Computed values

SG4 gives BaRhIrSi2 in I-4m2 a C33 of 68.58 GPa, a C44 of 68.38 GPa, a Voigt-Reuss-Hill Poisson ratio ν_VRH of 0.195, a v_L (polycrystal) of 4.435 km/s, a transverse sound velocity v_t of the polycrystalline aggregate of 2.732 km/s and a Debye temperature Θ_D from the average sound velocity of 333.8 K.
DFT-HSE06 predicts that CoNi5 in Cmmm has a DOS within ~0.2 eV of E_F of 0.353 states/eV per atom, a spin polarization P close to the Fermi level of -37.26 % and a largest atomic spin magnetic moment of 2.217 Bohr magnetons.
optB88-vdW gives YCuSnSeS2 in Cc (remark: doubtful: it includes the strain energy of another functional's geometry) an E_mix (ref. YCuSnS3 and YCuSnSe3, both Ama2) of -2.405 meV/atom.
DFT-HSE06 gives Mg2Cd4TeSSe4 in C2/m (-2.25% biaxial strain in the (001) plane) a calculated E_g of 0.40 eV.
DFT-PBEsol gives AlPN2 in P-4m2 an atomic volume of 10.6 Å3/atom.
r2SCAN+D3(BJ) gives ordered Mg0.5Zn0.5I1.5Br0.5 in P1 (remark: doubtful) a hole conductivity effective mass (directional harmonic mean) of 1.486 m_0.
r2SCANh predicts that SiSSe in Cmmm (at 2 GPa) has a calculated min. direct gap of 2.956 eV.
DFT (LDA) gives zirconium(II) oxide in Fm-3m (on the lattice of ZrC) (remark: without LO-TO splitting) a maximum zone-center phonon frequency (no LO-TO splitting) of 325 cm⁻¹.